Simulation summary

InAl₃PAs₃ (space group Pmm2, No. 25), ε_[010] = -2%, uniaxial
functional: r²SCAN+D3(BJ)-ATM
theoretical band gap E_g: 1.42 eV

MgZrTiO₅ (space group Cmc2₁, No. 36), under 4 GPa pressure
functional: HSE06
theoretical band gap E_g: 5.06 eV

PbGe₂S₆ (space group Fdd2, No. 43)
functional: evGW@r²SCAN
remark: doubtful: the result may owe much to the strain of another method's geometry
theoretical band gap E_g: 1.51 eV

SrCo₂Sn₂ (space group I4/mmm, No. 139)
functional: HSE06
theoretical band gap E_g: 0.00 eV

ordered Sc₂Se₀.₅Te₂.₅ (space group R3̄m, No. 166)
functional: HSE06
theoretical band gap E_g: 0.84 eV

La₂PtMgN (space group P4/mmm, No. 123)
functional: HSE06
theoretical band gap E_g: 0.00 eV

Cs₂Au₂HfSe₃S (space group P1, No. 1)
functional: OFR2
theoretical band gap E_g: 1.25 eV

stannite-type Cu₂CdSiTe₄
functional: evGW@r²SCAN
theoretical band gap E_g: 1.20 eV

Ga₅NP₃As (space group Imm2, No. 44)
functional: HSE06
theoretical band gap E_g: 1.29 eV

AuIrS₂ (space group R3̄m, No. 166)
functional: optB88-vdW
theoretical band gap E_g: 0.95 eV

ZrNbVN₃ (space group P3̄m1, No. 164)
functional: HSE06
theoretical band gap E_g: 0.00 eV

BaCN2 (space group R-3m)
functional: WC
theoretical band gap E_g: 2.98 eV

ZrMoSiGe (space group Pmm2, No. 25), in the unit cell of TiMoSiGe
functional: HSE06
theoretical band gap E_g: 0.00 eV

2H-chromium disulfide, [112̄0], [0001] shear strain component = +5.4%
functional: PBEsol+DMFT
theoretical band gap E_g: 0.67 eV

CdIn2SiO6 (space group R3), +0.75% biaxial strain in the (0001) plane
functional: EV93
theoretical band gap E_g: 1.76 eV

zincblende cadmium sulfide (space group F4̄3m, No. 216), ε_[001] = -1%, uniaxial
functional: r²SCAN+D3(BJ)
theoretical band gap E_g: 1.52 eV
observed: unstrained CdS (zincblende, F-43m): band gap 2.4 eV (300 K, direct)

Ca₂ScTaO₆ (space group P4/mmm, No. 123)
functional: vdW-DF-cx
theoretical band gap E_g: 2.88 eV

Na₂LiS₃ (space group Cm, No. 8)
functional: evGW@r²SCAN
theoretical band gap E_g: 4.54 eV

Ti₂HfZn (space group I4/mmm, No. 139)
functional: HSE06
theoretical band gap E_g: 0.00 eV

Cd₄SnSe₅ (space group I4/mmm, No. 139), in the unit cell of Cd₄SnS₅
functional: r²SCAN+SOC
theoretical band gap E_g: 0.00 eV

Mg₆Hf₂ZrIn₃ (space group C2/m, No. 12)
functional: PBEsol
theoretical band gap E_g: 0.00 eV

AlBP2 (space group R3m), at 8 GPa
functional: PBE0
theoretical band gap E_g: 1.69 eV

Ag₂Ni₃In (space group R3̄m, No. 166)
functional: HSE06
theoretical band gap E_g: 0.00 eV

LaBrI₂ (space group Cmcm, No. 63), (010)-plane biaxial strain: -1.5%
functional: B3PW91
theoretical band gap E_g: 3.58 eV

BeZn₂CdSeTe₃ (space group Pm, No. 6), under 8 GPa pressure
functional: PBEsol
theoretical band gap E_g: 1.06 eV

Hf₂TiSe₃S₃ (space group P1, No. 1), under 3 GPa pressure
functional: rVV10
theoretical band gap E_g: 0.00 eV

MgGa2GeN4 (space group I-42m), -1% uniaxial strain along [001]
functional: r2SCAN
theoretical band gap E_g: 2.60 eV

LaMgNi₂Ga₂ (space group P3̄m1, No. 164)
functional: PBEsol+DMFT
theoretical band gap E_g: 0.00 eV

Ge₅C₃ (space group Cm, No. 8), (001) in-plane biaxial strain of +2%, no out-of-plane cell relaxation
functional: v2-sregTM
theoretical band gap E_g: 0.00 eV

Cr₃PtN (space group Pm3̄m, No. 221)
functional: HISS
theoretical band gap E_g: 0.00 eV

Nd₂BiO₂ (space group I4/mmm, No. 139)
functional: HSE06
theoretical band gap E_g: 0.00 eV

Sr2NiO2F2 (space group I4/mmm)
functional: HSE06
remark: doubtful
theoretical band gap E_g: 1.81 eV